DFT results

r2SCAN with HSE06 band edges gives the Zr$_\text{Y}$ defect in Cu1 O8 W2 Y1 [No. 2] (remark: further charges may be stable) a (+/0) donor level above the valence band of 1.68 eV and a (+/0) donor level below the conduction band of 0.68 eV.
r2SCAN+rVV10 predicts that Br8 Cs2 Th1 [No. 12] has a computed bandgap energy of 2.40 eV.
r2SCAN+rVV10 gives a self-trapped hole in C2H6O2 [P212121] a polaron binding energy of 1.12 eV, a height of the level above the top of the valence band of 2.93 eV, an energy cost of the lattice distortion of 1.81 eV and a barrier height for site-to-site hopping of 0.66 eV.
hybrid DFT (HSE06) gives the (021) surface plane of Ba1 F1 O4 Ru1 [No. 2] (O termination above O, O, O and BaRuF, from the bulk band edges) a VBM depth below vacuum of 7.54 eV.
r2SCAN+U gives the (010) surface plane of Ca1 La2 Mo1 O6 [No. 14] (O termination above O and LaO, from the bulk band edges) a VBM depth below vacuum of 4.19 eV.
DFT (r2SCAN) gives the (010) surface of Y5Si4 [Pnma] (ending in Si over Y) a tensile surface stress τ averaged over in-plane directions of 0.3 N/m.
r2SCAN with HSE06 band edges predicts that the Ti$_\text{i}$ defect in brookite titanium dioxide (remark: further charges may be stable) has an unpaired electron number in the q = +4 state of 0.00, an unpaired electron number in the q = +3 state of 1 and an unpaired electron number in the q = +2 state of 0.00.
DFT (r2SCAN) predicts that a B$_\text{Ga}$-Be$_\text{Ga}$ pair in wurtzite gallium nitride has a binding energy of the complex (energy cost of separating the pair) for B$_\text{Ga}^{×}$ + Be$_\text{Ga}^{×}$ -> (B$_\text{Ga}$-Be$_\text{Ga}$)$^{×}$ of 0.43 eV and a binding energy of the complex (energy cost of separating the pair) for B$_\text{Ga}^{×}$ + Be$_\text{Ga}$′ -> (B$_\text{Ga}$-Be$_\text{Ga}$)′ of -0.07 eV.
r2SCAN with HSE06 band edges gives the H$_\text{i}$ defect in Li4 Nb3 O12 Ta1 [No. 146] (growth conditions giving the lowest defect formation energy) a formation energy (E$_F$ = E$_g$/2) of -0.10 eV.
DFT (r2SCAN) gives the (10$\bar{1}$0) surface plane of NiAs-type chromium antimonide (Sb termination above 2 Cr) a local moment on the chromium atoms nearest the surface of 3.39 μ_B.
DD-RSH-CAM predicts that Pt on Zn's site in Sr3ZnPtO6 [R-3c] has a (2+/0) transition level above the valence band of 1.29 eV, a (2+/0) transition level below the conduction band of 4.38 eV, a (0/-) acceptor level above the valence band of 4.10 eV, a (0/-) acceptor level below the conduction band of 1.57 eV, a (-/2-) double acceptor level above the valence band of 4.89 eV and a (-/2-) double acceptor level below the conduction band of 0.78 eV.
r2SCAN+rVV10 gives the V$_\text{Ba}^{×}$ defect in Ba3 O1 Sb2 [No. 55] (4g site at (0.03, 0.17, 0), under Ba-rich conditions) an energy of formation of 4.15 eV.